First-principles data

NO adsorbed on Rh(111) precovered with 1.9 (MeCp) per nm², 1.57 nm² cell by r²SCAN+rVV10//rev-vdW-DF2 (remark: the same calculation in rev-vdW-DF2 missed its lab check on clean surfaces; the slab's lower magnetic state isn't used; the clean surface's cell may differ in width) -> E_ads − E_ads(clean surface), positive if weaker -0.07 eV
a single Co adatom at a close-packed step of Mo(110) by transition-state theory on RPBE with r²SCAN+rVV10's prefactor (remark: the same calculation in r2SCAN+rVV10 missed its lab check on barriers; functionals disagree on its spin) -> per-path rate constant for interlayer hopping down the step at 25 °C 0.0099 s⁻¹, per-path rate constant for interlayer hopping down the step at 100 °C 8.0 s⁻¹, per-path rate constant for interlayer hopping down the step at 250 °C 17000 s⁻¹, per-path rate constant for interlayer hopping down the step at 400 °C 1.2e+06 s⁻¹
charge-compensated Ca-doped tetragonal ZrO2 (P42/nmc) with Ca on 6.25% of cation sites and vacancies on 3.12% of O sites, εxx = εyy = -2% referred to the polar phase's (001) plane, this phase's own lowest-energy orientation, one SQS realization, Zr30Ca2O62 by r²SCAN+rVV10 (remark: this method missed its lab check; the monoclinic phase is strongly distorted) -> E_rel (reference: monoclinic film) -38.6 meV per formula unit
pristine Co(0001), C atom (bonded to H and 2 C; one of 2 alike) of intact adsorbed CoCp2, θ = 1.19 nm⁻² by r²SCAN on r²SCAN+rVV10 geometries (remark: partly dissociated, with a bond stretched by over 18%; at best metastable, as a reacted form is lower) -> net Bader charge of the carbon atom in the ground state -0.08 e, C Bader charge (core-hole state, incl. hole charge) -1.25 e, adsorbate Bader electron gain in the core-hole state (overstates charge transfer) 0.80